DFT results

[EAM (force field)] W2NiPt in #25 (remark: without LO-TO splitting): highest phonon wavenumber at q = 0 (without LO–TO splitting) = 185 cm-1
[rSCAN] ScInGa2O6 in #164 (remark: doubtful: it includes the strain energy of another functional's geometry): enthalpy of formation = -2.46 eV per atom
[MACE-MPA-0 (machine-learned potential)] Rb4CoAuC4 in #164: bulk modulus = 30 GPa
[PBEsol] Sn2CGe in #160: density ρ = 6.801 g/cm^3, average nearest-neighbor distance ⟨d_NN⟩ = 2.240 Å, lattice constant a = 3.223 Å, lattice parameter c = 26.21 Å, d_avg (Sn site to first-shell neighbours) = 2.941 Å
[PET-OMAD-S (machine-learned potential)] perovskite BaZrS3 in Pnma, +2% biaxial strain in the (100) plane: V/N = 24.1 Å³ per atom
[PBE0] ordered Sn0.25Si0.75 in #164, -1% biaxial strain in the (10-10) plane: calculated band-gap energy = 0.95 eV
[rSCAN] B2 CoFe in Pm-3m, at 6 GPa: density of states within about 0.2 eV of the Fermi energy = 0.399 states/eV per atom, average Fermi velocity = 5.326 10⁵ m/s, spin polarization P close to the Fermi level = -32.57 %, maximum site-projected spin moment = 3.008 Bohr magnetons; vs experiment: CoFe (Pm-3m) at ambient pressure: ordered moment 2.9 μB (for Fe, ordered alloy, neutron diffraction and magnetometer)
[PET-MAD-S 1.6 (machine-learned potential)] ordered In0.5Ga0.25Al0.25Sb in #156, +1.2% biaxial strain in the (0001) plane (remark: without LO-TO splitting): highest phonon wavenumber at q = 0 (without LO–TO splitting) = 312 cm-1